Q: What does DFT-HSE06 give for Hg substituting for Zn (site 1 of 2) in Mg2CdZn2O5 (Imm2) (1 in 10)?
A: The calculated max. energy gap near EF is 2.320 eV and the calculated HOMO-LUMO energy gap ΔEHL is 2.320 eV.

Q: What does DD-RSH-CAM give for the neutral V_S defect (site 1 of 6) in BaBS3 (P1, #1) (30-atom host supercell)?
A: The calculated max. energy gap near EF is 3.296 eV and the calculated HOMO-LUMO energy gap ΔEHL is 3.296 eV.